| Compound | Case | Method | Remark | E<sub>ads</sub> before reaction (negative = bound) [eV] | Reaction energy with reactants and products at infinite separation [eV] | Reaction energy from separated reactants to separated products at the most favorable site found [eV] | Reaction energy from isolated reactants to adsorbed products (before desorption) [eV] | Energy cost of releasing the product molecule from the surface into the gas phase [eV] |
|---|---|---|---|---|---|---|---|---|
| α-cristobalite SiO<sub>2</sub>(101) with a single-silanol density of 4.9 nm⁻² | reaction O-Ti(OMe)3* + H2O → O-Ti(OH)(OMe)2* + MeOH (co-reactant's ligand exchange; following O-H* + Ti(OMe)4 → O-Ti(OMe)3* + MeOH; the grafted Ti is bonded to one O and one OH of the surface), 1.63 nm² cell | RPBE//r2SCAN+rVV10 | not checked against measurements | -0.29 | -0.18 | 0.07 | -0.25 | 0.07 |